DFT results

We ran r2SCAN+rVV10 on the ligand transfer F* + SiCl4 → Cl* + SiFCl3, which hands Cl to a top Hf atom (originally bonded to 5 F and 3 O; already with 1 Cl in place of as many F) on fluorinated m-HfO2(-111) with 18.3 F/nm² (1.31 nm² surface cell) (remark: the starting surface has a lower form; the surface is metastable, as it has a lower form) and found that its Cl-Hf separation at the saddle point (bond formed in the reaction) is 2.71 Å, its Si-F separation at the saddle point (bond formed in the reaction) is 1.84 Å, its Si-Cl separation at the saddle point (bond broken in the reaction) is 2.26 Å, its F-Hf separation at the saddle point (bond broken in the reaction) is 2.06 Å and its lower bound on ν‡, the imaginary frequency at the saddle point is 24 cm⁻¹.
We ran r2SCAN+rVV10 on the ligand transfer F* + SiCl2(CH3)2 → Cl* + SiFCl(CH3)2, which hands Cl to a top Hf atom (originally bonded to 6 F) on non-crystalline HfF4 (1.39 nm² surface cell) (remark: one site of one small amorphous model) and found that its Cl-Hf separation at the saddle point (bond formed in the reaction) is 2.49 Å, its Si-F separation at the saddle point (bond formed in the reaction) is 1.93 Å, its Si-Cl separation at the saddle point (bond broken in the reaction) is 2.52 Å, its F-Hf separation at the saddle point (bond broken in the reaction) is 2.05 Å and its lower bound on ν‡, the imaginary frequency at the saddle point is 108 cm⁻¹.